First-principles data

We ran r2SCAN+rVV10 with HSE06 band edges on the I4/mmm In(001)/4H SiC(11-20) interface (remark: this method failed a lab check: a barrier's change between two metals on one substrate) and found that its Schottky barrier Φ_n is 1.56 eV and its Schottky barrier Φ_p is 1.58 eV.

When the Ru(0001)/X2 oxyorthosilicate-type Y₂SiO₅(001) interface is calculated with r2SCAN+rVV10 with HSE06 band edges, the Schottky barrier Φ_n is 3.06 eV.

We ran r2SCAN+rVV10 with HSE06 band edges on the P6₃/mmc V₂GaC(0001)/Pna2₁ ZnSiN₂(010) interface, coincidence cell 2 (remark: this method failed a lab check: a barrier's change between two metals on one substrate) and found that its Schottky barrier Φ_n is 1.90 eV and its Schottky barrier Φ_p is 2.98 eV.

When monolayer PtSe2 on Cu(111) is calculated with r2SCAN+rVV10 with HSE06 band edges (remark: this method failed a lab check: a barrier's change between two contacts, against spectra), the Schottky barrier Φ_n is 0.908 eV and the Schottky barrier Φ_p is 0.833 eV.

When the P2₁3 RhSi(110)/Pnma SrSnO₃(001) interface is calculated with r2SCAN+rVV10 with HSE06 band edges (remark: this method failed a lab check: a barrier's change between two metals on one substrate), the Schottky barrier Φ_n is 0.135 eV and the Schottky barrier Φ_p is 3.44 eV.

When the Im-3m Cs(110)/R-3m B(11-20) interface, coincidence cell 3 is calculated with r2SCAN+rVV10 with HSE06 band edges (remark: this method failed a lab check: a barrier's change between two metals on one substrate), the Schottky barrier Φ_n is 2.00 eV and the Schottky barrier Φ_p is 0.0494 eV.

When the Ho–ZnS(110) interface is calculated with r2SCAN with HSE06 band edges (remark: this method failed a lab check: a barrier's change between two contacts on one III–V crystal; this method failed a lab check: a barrier's change between two nitrides or other such compounds on Si or Ge; 4f levels left out), the Schottky barrier Φ_n is 0.787 eV and the Schottky barrier Φ_p is 2.57 eV.

When the R-3m PtTe(0001)/P6₃mc CdBr₂(0001) interface is calculated with r2SCAN+rVV10 with HSE06 band edges (remark: this method failed a lab check: a barrier's change between two metals on one substrate), the Schottky barrier Φ_n is 0.755 eV and the Schottky barrier Φ_p is 3.13 eV.

We ran r2SCAN+rVV10 with HSE06 band edges on single-layer MoSe₂/ZrN(100) (remark: this method failed a lab check: a barrier's change between two contacts, against spectra) and found that its Schottky barrier Φ_n is 0.285 eV and its Schottky barrier Φ_p is 1.52 eV.

When the VN–InAlAs₂(110) interface is calculated with r2SCAN with HSE06 band edges (remark: this method failed a lab check: a barrier's change between two contacts on one III–V crystal; this method failed a lab check: a barrier's change between two nitrides or other such compounds on Si or Ge), the Schottky barrier Φ_n is 0.675 eV and the Schottky barrier Φ_p is 0.685 eV.

When the Ta–BeTe(110) interface is calculated with r2SCAN with HSE06 band edges (remark: this method failed a lab check: a barrier's change between two contacts on one III–V crystal; this method failed a lab check: a barrier's change between two nitrides or other such compounds on Si or Ge), the Schottky barrier Φ_n is 1.13 eV and the Schottky barrier Φ_p is 1.28 eV.

We ran r2SCAN+rVV10 with HSE06 band edges on the Fm-3m ZrC(100)/Fm-3m CaO(100) interface, coincidence cell 2 (remark: this method failed a lab check: a barrier's change between two metals on one substrate) and found that its Schottky barrier Φ_n is 2.80 eV and its Schottky barrier Φ_p is 2.51 eV.